First-principles data

- TmNiGe (Pnma): DFT-r2SCAN E<sub>f</sub> -0.87 eV atom⁻¹
- Tb<sub>2</sub>CBrCl (#156): r²SCAN+rVV10 E<sub>f</sub> -1.71 eV atom⁻¹
- Na<sub>2</sub>PuSnCl<sub>8</sub> (#10): r²SCAN+U E<sub>f</sub> -1.82 eV atom⁻¹
- C5H8N4O4 (Cc): r²SCAN+rVV10 E<sub>f</sub> -0.59 eV atom⁻¹
- Rh<sub>4</sub>PdAl<sub>5</sub> (#123): DFT-r2SCAN E<sub>f</sub> -1.10 eV atom⁻¹
- Pd8In2Sn (C2/m): DFT-r2SCAN E<sub>f</sub> -0.47 eV atom⁻¹
- C<sub>12</sub>H<sub>18</sub>Dy<sub>2</sub>N<sub>2</sub>NiO<sub>20</sub> (#2): r²SCAN+U+rVV10 E<sub>f</sub> -1.18 eV atom⁻¹
- SrPtF<sub>6</sub> (#166): DFT-r2SCAN E<sub>f</sub> -2.62 eV atom⁻¹
- K<sub>2</sub>(N<sub>3</sub>)I (#127): DFT-r2SCAN E<sub>f</sub> -0.69 eV atom⁻¹
- Hg<sub>2</sub>Ta<sub>2</sub>F<sub>11</sub> (#15): DFT-r2SCAN E<sub>f</sub> -3.00 eV atom⁻¹
- Li<sub>2</sub>AgIrF<sub>8</sub> (#65): DFT-r2SCAN E<sub>f</sub> -2.10 eV atom⁻¹
- Y<sub>2</sub>Rh<sub>2</sub>Zn<sub>15</sub> (#166): DFT-r2SCAN E<sub>f</sub> -0.35 eV atom⁻¹
- Ag<sub>2</sub>Au<sub>3</sub>Ge (#65): DFT-r2SCAN E<sub>f</sub> 0.05 eV atom⁻¹
- Hf2SbSe2 (R-3m): r²SCAN+rVV10 E<sub>f</sub> -1.06 eV atom⁻¹
- K<sub>8</sub>Bi<sub>2</sub>Te (#71): r²SCAN+rVV10 E<sub>f</sub> -0.69 eV atom⁻¹
- RbTlZnF<sub>6</sub> (#149): DFT-r2SCAN E<sub>f</sub> -2.44 eV atom⁻¹
- Y<sub>2</sub>ZnGa<sub>3</sub> (#156): DFT-r2SCAN E<sub>f</sub> -0.69 eV atom⁻¹
- Cs<sub>4</sub>PoS (#123): r²SCAN+rVV10 E<sub>f</sub> -1.16 eV atom⁻¹
- Mg<sub>2</sub>Pd<sub>3</sub>Ga<sub>2</sub> (#12): DFT-r2SCAN E<sub>f</sub> -0.59 eV atom⁻¹
- La5Al2 (Ibam): DFT-r2SCAN E<sub>f</sub> -0.25 eV atom⁻¹
- Mg3Pd4As (R-3m): DFT-r2SCAN E<sub>f</sub> -0.62 eV atom⁻¹
- La6Ir3Sn (P21/m): DFT-r2SCAN E<sub>f</sub> -0.78 eV atom⁻¹
- MnPd5Ge (P4/mmm): DFT-r2SCAN E<sub>f</sub> -0.44 eV atom⁻¹
- BaCa<sub>6</sub> (#12): DFT-r2SCAN E<sub>f</sub> 0.02 eV atom⁻¹
- NaTlWS<sub>4</sub> (#11): r²SCAN+rVV10 E<sub>f</sub> -0.77 eV atom⁻¹
- Pb<sub>3</sub>TeO<sub>4</sub>I<sub>2</sub> (#38): DFT-r2SCAN E<sub>f</sub> -1.14 eV atom⁻¹
- Hf3ZrP4 (P3m1): DFT-r2SCAN E<sub>f</sub> -1.47 eV atom⁻¹
- PdPtAl<sub>2</sub> (#4): DFT-r2SCAN E<sub>f</sub> -1.03 eV atom⁻¹
- BaMg2Sn4 (Immm): DFT-r2SCAN E<sub>f</sub> -0.32 eV atom⁻¹
- SrLaIr<sub>2</sub>Ga<sub>2</sub> (#164): DFT-r2SCAN E<sub>f</sub> -0.71 eV atom⁻¹
- La<sub>2</sub>Rh<sub>5</sub>GaB<sub>2</sub> (#127): DFT-r2SCAN E<sub>f</sub> -0.69 eV atom⁻¹
- ZrRh<sub>2</sub>Zn (#123): DFT-r2SCAN E<sub>f</sub> -0.83 eV atom⁻¹